TlSr$_4$Fe$_2$O$_9$ in Fmm2 was studied in r²SCAN+U, where its electronic DOS at the Fermi energy equals 0.11 per eV per atom.